Calculations on orthorhombic Hf$_2$N$_2$Te (Immm) with r²SCAN yield a magnetic moment per atom of 0.0 Bohr magnetons per atom.

Calculations on LaMoO4 (C2/c) with r²SCAN+U yield an E$_{form}$ of -2.9 eV atom⁻¹.

Calculations on trigonal Ni$_6$ZnGa$_5$ (P-3m1) with r²SCAN yield a G-modulus of 49 GPa and a Young's modulus of 135 GPa.

Calculations on trigonal Ra$_3$(AsO$_4$)$_2$ (P-3) with HSE yield a calculated E$_{gap}$ of 5.3 eV.